DFT (r2SCAN) gives the neutral Se vacancy (V_Se) (next to 3 Mg and 1 Mn) in orthorhombic BaMg2MnSe4 (space group Cmcm) (supercell size: 32 atoms) an average outward relaxation of the first-neighbor shell around the defect of -0.326 angstrom and a greatest distance moved by any host atom of 1.357 angstrom.
DFT (r2SCAN) predicts that the neutral Na vacancy (V_Na) (site 2 of 2) in monoclinic Na2CdPbO4 (space group P2/m) (supercell size: 32 atoms) has an average outward relaxation of the first-neighbor shell around the defect of 0.071 angstrom and a greatest distance moved by any host atom of 0.088 angstrom.
DFT (r2SCAN) predicts that neutral Zr on the Co site (Zr_Co) in cubic MgZrCo4 (space group F-43m) (supercell size: 24 atoms) has an average outward relaxation of the first-neighbor shell around the defect of 0.085 angstrom and a greatest distance moved by any host atom of 0.130 angstrom.
DFT (r2SCAN) gives neutral Pt on the Au site (Pt_Au) in tetragonal Ca2PtAuN (space group P4/mmm) (supercell size: 30 atoms) an average outward relaxation of the first-neighbor shell around the defect of -0.023 angstrom and a greatest distance moved by any host atom of 0.066 angstrom.
r2SCAN+D3(BJ) gives a neutral Pt vacancy (site 2 of 4) in Pt4S6SeTe (space group P3m1) (36-atom cell) an average outward relaxation of the first-neighbor shell around the defect of 0.127 angstrom and a greatest distance moved by any host atom of 0.499 angstrom.
DFT (r2SCAN) predicts that the neutral P vacancy (V_P) in trigonal CaPtP (space group P-3m1) (supercell size: 54 atoms) has an average outward relaxation of the first-neighbor shell around the defect of -0.673 angstrom and a greatest distance moved by any host atom of 0.673 angstrom.
DFT (r2SCAN) gives the neutral Hf vacancy (V_Hf) in tetragonal HfNb2WN2 (space group P4mm) (supercell size: 24 atoms) an average outward relaxation of the first-neighbor shell around the defect of 0.047 angstrom and a greatest distance moved by any host atom of 0.212 angstrom.
DFT (r2SCAN) predicts that a neutral Ge vacancy (site 3 of 6) in Ge3Si (space group R3m) (72-atom cell) has an average outward relaxation of the first-neighbor shell around the defect of -0.630 angstrom and a greatest distance moved by any host atom of 2.259 angstrom.
DFT (r2SCAN) gives the neutral Sr vacancy (V_Sr) (site 1 of 2) in trigonal Sr3Ta2TiO9 (space group P-3m1) (supercell size: 45 atoms) an average outward relaxation of the first-neighbor shell around the defect of 0.085 angstrom and a greatest distance moved by any host atom of 0.095 angstrom.
DFT (r2SCAN) predicts that neutral Ga on the La site (Ga_La) in triclinic SrLaGa2 (space group P-1) (supercell size: 32 atoms) has an average outward relaxation of the first-neighbor shell around the defect of 0.053 angstrom and a greatest distance moved by any host atom of 0.324 angstrom.
DFT (r2SCAN) gives neutral Ti on the Hf site (Ti_Hf) in tetragonal ordered Hf0.5Ti0.5Zn (space group P4/mmm) (supercell size: 32 atoms) an average outward relaxation of the first-neighbor shell around the defect of -0.029 angstrom and a greatest distance moved by any host atom of 0.039 angstrom.
DFT (r2SCAN) gives the neutral Ce vacancy (V_Ce) (21-fold site) in tetragonal CeNiB4 (space group I4/mmm) (supercell size: 24 atoms) an average outward relaxation of the first-neighbor shell around the defect of 0.004 angstrom and a greatest distance moved by any host atom of 0.114 angstrom.